Within HISS, BaLa2Zn3 in #123 is found to have an average DOS within approximately ±0.4 eV of the Fermi level of 0.702 states/eV per atom.
Ca4AuZn in P4/mmm was studied in r2SCAN meta-GGA, where its average DOS within approximately ±0.4 eV of the Fermi level equals 0.757 states/eV per atom.
Within DFT (PBEsol), Mg substituting for In (11-fold site) in CaPdIn5 in P4/mmm (1 in 20) (remark: doubtful) is found to have an average DOS within approximately ±0.4 eV of the Fermi level of 0.333 states/eV per atom.
Within optB88-vdW, Sr replacing Ba in BaCoSi2 in #59 (site fraction 1/8) is found to have an average DOS within approximately ±0.4 eV of the Fermi level of 0.541 states/eV per atom.
A neutral La-on-Ca antisite in CaLa4Te5 in I4/mmm (50-atom cell) was studied in HSE06 hybrid DFT, where its average DOS within approximately ±0.4 eV of the Fermi level equals 0.463 states/eV per atom.
Se replacing Te in LaYBiTe in #160 (site fraction 1/7) was studied in r2SCAN meta-GGA, where its average DOS within approximately ±0.4 eV of the Fermi level equals 0.456 states/eV per atom.
Au4In5Sn3 in #160 was studied in rSCAN, where its average DOS within approximately ±0.4 eV of the Fermi level equals 0.332 states/eV per atom.
Mg6Y6PdPtAg2Al2 in P-6 was studied in r2SCAN meta-GGA, where its average DOS within approximately ±0.4 eV of the Fermi level equals 0.665 states/eV per atom and its enthalpy of mixing ΔH_mix from the P-6 end members Mg3Y3PtAgAl and Mg3Y3PdAgAl equals -0.471 meV atom⁻¹.